Calculated properties

formula & case & method & remark & result \\
\hline
ligand-transfer intermediate in the gas-phase reaction Rh(CH$_{2}$CHCH$_{2}$)$_{3}$ + Al(C$_{2}$H$_{5}$)$_{3}$ → Rh(CH$_{2}$CHCH$_{2}$)$_{2}$(C$_{2}$H$_{5}$) + Al(CH$_{2}$CHCH$_{2}$)(C$_{2}$H$_{5}$)$_{2}$ & spin multiplicity 1, containing both the breaking and the forming bonds & ωB97X-D3(BJ) & - & r_Al–C (bond formed during the reaction) 2.22 Å; MBO(Al–C) for the bond formed during the reaction 0.47 \\
ligand-transfer intermediate in the gas-phase reaction Rh(CH$_{2}$CHCH$_{2}$)$_{3}$ + AlH(CH$_{3}$)$_{2}$ → RhH(CH$_{2}$CHCH$_{2}$)$_{2}$ + Al(CH$_{2}$CHCH$_{2}$)(CH$_{3}$)$_{2}$ & spin multiplicity 1, containing both the breaking and the forming bonds & ωB97X-D3(BJ) & - & r_Al–C (bond formed during the reaction) 2.02 Å; MBO(Al–C) for the bond formed during the reaction 0.91 \\
transition state of the gas-phase ligand metathesis of Ni(CH$_{2}$CHCH$_{2}$)$_{2}$ with AlH$_{3}$ yielding NiH(CH$_{2}$CHCH$_{2}$) and AlH$_{2}$(CH$_{2}$CHCH$_{2}$) & singlet channel, step 2 out of 2 & ωB97X-D3(BJ) & - & r_Al–C (bond formed during the reaction) 2.00 Å; MBO(Al–C) for the bond formed during the reaction 0.98 \\
gaseous AlMeBr2 & name: dibromo(methyl)aluminium & ωB97X-D3(BJ) & - & Al–C interatomic distance 1.929 Å; distance between the central Al atom and a coordinating Br atom 2.241 Å; angle Br-Al-Br 116 deg; bond angle ∠(Br–Al–C) 122 deg \\
gaseous AlMeI⁻ & singlet, anion of: iodo(methyl)aluminium & ωB97X-D3(BJ) & - & Al–C interatomic distance 2.031 Å; Al–I interatomic distance 2.728 Å; bond angle ∠(C–Al–I) 94 deg \\
gaseous AlMe(OMe)2 & - & PBE0-D3(BJ) & - & d_Al-C (central atom-ligand bond) 1.937 Å; d_Al-O (central atom-ligand bond) 1.690 Å; intrinsic atomic orbital charge on the central Al 1.38 e; net atomic charge of the central aluminum atom by Bader partitioning 2.43 e \\
gaseous AlMe3(PH3)⁻ & doublet, anion of: trimethyl(phosphine)aluminium & ωB97X-D3(BJ) & the ion is at best metastable & distance between the central Al atom and a coordinating C atom 2.010 Å; Al–P interatomic distance 2.511 Å; narrowest C–Al–C angle 112 deg; widest C–Al–C angle 113 deg; smallest ∠(C–Al–P) 105 deg; max. bond angle C-Al-P 110 deg \\
the transition state of the gas-phase silylation AlH(CH3)2 + SiHCl3 → AlH(SiCl3)(CH3) + CH4 & singlet path & ωB97X-D3(BJ) & - & length of the Al-C bond being cleaved 2.10 Å; Mayer bond index of the breaking Al···C bond 0.69; length of the H-Si bond being cleaved 1.82 Å; Mayer bond index of the breaking H···Si bond 0.41; distance between the Al and Si atoms of the bond being made 2.65 Å; Mayer bond order of the forming Al-Si bond 0.36 \\
reactant adduct in the vapor-phase ligand-exchange step AlH(CH$_{3}$)$_{2}$ + Al(C$_{2}$H$_{5}$)$_{3}$ → AlH(C$_{2}$H$_{5}$)(CH$_{3}$) + Al(C$_{2}$H$_{5}$)$_{2}$(CH$_{3}$) & multiplicity = 1 & ωB97X-D3(BJ) & - & Al-C distance (shorter bond that the reaction breaks) 1.95 Å; Al-C Mayer bond order (shorter bond that the reaction breaks) 1.15; Al-C distance (longer bond that the reaction breaks) 2.14 Å; Al-C Mayer bond order (longer bond that the reaction breaks) 0.57; internuclear distance R(Al–C) for the shorter bond formed on going from reactants to products 2.16 Å; Mayer bond order (MBO) of the shorter Al–C bond made in the reaction 0.53 \\
gaseous AlMe(NH2) & name: amido(methyl)aluminium & ωB97X-D3(BJ) & - & Al–C interatomic distance 1.971 Å; Al–N interatomic distance 1.781 Å; bond angle ∠(C–Al–N) 117 deg \\
gaseous Al(iPr)3⁻ & doublet, anion of: triisopropylaluminium & ωB97X-D3(BJ) & - & distance between the central Al atom and a coordinating C atom 2.033 Å; narrowest C–Al–C angle 108 deg; widest C–Al–C angle 114 deg \\
the product complex of the gas-phase reaction Al(CH3CH(CH3)O)(CH3)2 + Si(NH2)4 → Al(CH3CH(CH3)O)(CH3)(NH2) + Si(CH3)(NH2)3 & singlet; second reactant: a molecular model of an amino group; surface modeled: silicon nitride & ωB97X-D3(BJ) & - & d(Al–C) for the bond broken by the reaction 3.66 Å; aluminum-carbon bond order from Mayer analysis for the bond that the reaction breaks 0.00; d(Si–N) for the bond broken by the reaction 4.59 Å; silicon-nitrogen bond order from Mayer analysis for the bond that the reaction breaks 0.00; r_Al–N (bond formed during the reaction) 1.81 Å; MBO(Al–N) for the bond formed during the reaction 1.17 \\
gaseous AlMe3(NMe3) & name: trimethyl(trimethylamine)aluminium & ωB97X-D3(BJ) & - & distance between the central Al atom and a coordinating C atom 1.982 Å; Al–N interatomic distance 2.080 Å; angle C-Al-C 115 deg; bond angle ∠(C–Al–N) 103 deg \\
gaseous AlMe3(py) & name: trimethyl(pyridine)aluminium & ωB97X-D3(BJ) & - & distance between the central Al atom and a coordinating C atom 1.979 Å; Al–N interatomic distance 2.062 Å; angle C-Al-C 116 deg; smallest ∠(C–Al–N) 100 deg; max. bond angle C-Al-N 102 deg \\
an intermediate of the gas-phase ligand exchange Ir(MeCp)(chd) + AlCl3 → Ir(chd)Cl + Al(MeCp)Cl2 & singlet, with both the old and the new bonds; chd: 1,3-cyclohexadiene & ωB97X-D3(BJ) & - & r_Al–C (bond formed during the reaction) 1.99 Å; MBO(Al–C) for the bond formed during the reaction 1.04 \\
ligand exchange between Al(CH$_{3}$)$_{2}$Cl and SiH$_{3}$N(CH$_{3}$)$_{2}$ to give Al(N(CH$_{3}$)$_{2}$)(CH$_{3}$)Cl and SiH$_{3}$CH$_{3}$ in the gas phase & - & ωB97X-D3(BJ) & - & length of the first reactant's aluminum–carbon bond undergoing reaction 1.94 Å; BO_Mayer(Al–C) of the reacting bond in reactant 1 1.10; first reactant's Hirshfeld charge on aluminum 0.58 e; internuclear distance of the reacting Si–N bond in the second reactant 1.72 Å; MBO of the reacting Si–N bond in reactant 2 1.11; Hirshfeld (stockholder) charge of silicon in the second reactant 0.34 e \\
gaseous Al(CF3)3⁻ & doublet, anion of: tris(trifluoromethyl)aluminium & ωB97X-D3(BJ) & - & distance between the central Al atom and a coordinating C atom 2.060 Å; angle C-Al-C 106 deg \\
gas-phase formation of AlH(CH$_{3}$)Cl and CH$_{4}$ from AlH(CH$_{3}$)$_{2}$ and HCl by protonolysis & - & ωB97X-D3(BJ) & - & length of the first reactant's aluminum–carbon bond undergoing reaction 1.95 Å; BO_Mayer(Al–C) of the reacting bond in reactant 1 1.06; first reactant's Hirshfeld charge on aluminum 0.55 e; internuclear distance of the reacting H–Cl bond in the second reactant 1.28 Å; MBO of the reacting H–Cl bond in reactant 2 0.99 \\
product complex of the gas-phase ligand exchange Pt(MeCp)(CH3)3 + AlCl3 → Pt(MeCp)(CH3)2Cl + Al(CH3)Cl2 & multiplicity = 1 & ωB97X-D3(BJ) & - & r_Al–C (bond formed during the reaction) 1.94 Å; MBO(Al–C) for the bond formed during the reaction 1.11 \\
gaseous AlMe2(Me-amd)⁺ & doublet, cation of: (N,N'-dimethylacetamidinato)dimethylaluminium & ωB97X-D3(BJ) & - & distance between the central Al atom and a coordinating C atom 1.932 Å; distance between the central Al atom and a coordinating N atom 2.050 Å; angle C-Al-C 132 deg; bond angle ∠(C–Al–N) 110 deg; angle N-Al-N 63 deg \\
gas-phase reaction Al(CH3CH(CH3)O)(CH3)2 + Si(NH2)4 → Al(NHSi(NH2)3)(CH3CH(CH3)O)(CH3) + CH4 & second reactant: a molecular model of an amino group; surface modeled: silicon nitride & ωB97X-D3(BJ) & - & length of the first reactant's aluminum–carbon bond undergoing reaction 1.95 Å; BO_Mayer(Al–C) of the reacting bond in reactant 1 1.08; first reactant's Hirshfeld charge on aluminum 0.61 e; internuclear distance of the reacting H–N bond in the second reactant 1.01 Å; MBO of the reacting H–N bond in reactant 2 0.95 \\
reactant adduct in the vapor-phase ligand-exchange step Al(CH$_{3}$)$_{2}$Cl + Zn(C$_{2}$H$_{5}$)$_{2}$ → Al(C$_{2}$H$_{5}$)(CH$_{3}$)Cl + Zn(C$_{2}$H$_{5}$)(CH$_{3}$) & multiplicity = 1 & ωB97X-D3(BJ) & - & d(Al–C) for the bond broken by the reaction 1.97 Å; aluminum-carbon bond order from Mayer analysis for the bond that the reaction breaks 1.08; d(Zn–C) for the bond broken by the reaction 2.14 Å; zinc-carbon bond order from Mayer analysis for the bond that the reaction breaks 0.60; r_Al–C (bond formed during the reaction) 2.14 Å; MBO(Al–C) for the bond formed during the reaction 0.47 \\
gaseous Al(CH3CH(CH2)CH3)2(hfac) & hfac: hexafluoroacetylacetonate & PBE0-D3(BJ) & - & aluminum-carbon bond length (central atom to ligand atom) 1.957 Å; shortest center-to-ligand Al-O bond length 1.875 Å; length of the longest bond between the Al center and a ligand O atom 1.882 Å; IAO charge on the central Al 1.16 e; atoms-in-molecules (AIM) charge of the central Al 2.40 e \\
reactant complex of the gas-phase ligand exchange IrCp(CO)2 + Al(CH3)3 → Ir(CH3)(CO)2 + Al(CH3)2Cp & multiplicity = 1 & ωB97X-D3(BJ) & - & r_Al–C (bond formed during the reaction) 3.24 Å; MBO(Al–C) for the bond formed during the reaction 0.06 \\
the transition state of the gas-phase ligand exchange IrCp(CO)2 + AlCl3 → IrCl(CO)2 + AlCpCl2 & singlet path, step 2 of 2 & ωB97X-D3(BJ) & - & r_Al–C (bond formed during the reaction) 1.99 Å; MBO(Al–C) for the bond formed during the reaction 1.12 \\
transition state of the gas-phase ligand exchange Ru(C2H5)Cp(CO)2 + AlCl3 → RuCpCl(CO)2 + Al(C2H5)Cl2 & S = 0 pathway & ωB97X-D3(BJ) & - & distance between the Al and C atoms of the bond being made 1.96 Å; Mayer bond order of the forming Al-C bond 0.94 \\
the transition state of the gas-phase ligand exchange Al(C2H5)3 + SiH2Cl2 → Al(C2H5)2Cl + SiH2ClCH2CH3 & singlet path & ωB97X-D3(BJ) & - & length of the Al-C bond being cleaved 2.16 Å; Mayer bond index of the breaking Al···C bond 0.47; length of the Si-Cl bond being cleaved 2.33 Å; Mayer bond index of the breaking Si···Cl bond 0.64; distance between the Al and Cl atoms of the bond being made 2.25 Å; Mayer bond order of the forming Al-Cl bond 0.68 \\
gaseous Al(N(CH3)2)(CH3)2 & - & PBE0-D3(BJ) & - & aluminum-carbon bond length (central atom to ligand atom) 1.956 Å; aluminum-nitrogen bond length (central atom to ligand atom) 1.781 Å; IAO charge on the central Al 1.15 e; atoms-in-molecules (AIM) charge of the central Al 2.33 e \\
intermediate of the gas-phase ligand exchange Ru(EtCp)(dmpd) + AlH3 → RuH(EtCp) + AlH2(dmpd) & singlet, with both the old and the new bonds; dmpd: 2,4-dimethylpentadienyl & ωB97X-D3(BJ) & - & r_Al–C (bond formed during the reaction) 1.97 Å; MBO(Al–C) for the bond formed during the reaction 1.06 \\
transition state for formation of Al(SiCl$_{3}$)(CH$_{3}$)Cl and CH$_{4}$ from Al(CH$_{3}$)$_{2}$Cl and SiHCl$_{3}$ by homogeneous vapor-phase silylation & S = 0 pathway & ωB97X-D3(BJ) & - & length of the Al-C bond being cleaved 2.08 Å; Mayer bond index of the breaking Al···C bond 0.71; length of the H-Si bond being cleaved 1.84 Å; Mayer bond index of the breaking H···Si bond 0.40; distance between the Al and Si atoms of the bond being made 2.64 Å; Mayer bond order of the forming Al-Si bond 0.36 \\
gas-phase reaction Al(CH3CH(CH3)O)(CH3)2 + Si(O)(OSiH3)2 → Al(OSi(CH3)(OSiH3)2)(CH3CH(CH3)O)(CH3) & second reactant: a molecular model of a silanone, which is an Si=O; surface modeled: silica & ωB97X-D3(BJ) & the new group bends back onto the metal, which a surface may not allow & Al···C distance for the cleaved bond in the product 4.52 Å; MBO(Al···C) for the cleaved bond in the product 0.00; interatomic distance R(Al-O) of the newly created bond in the product 1.71 Å; Mayer bond index for the Al-O bond formed in the product 1.07; interatomic distance R(Si-C) of the newly created bond in the product 1.84 Å; Mayer bond index for the Si-C bond formed in the product 1.22 \\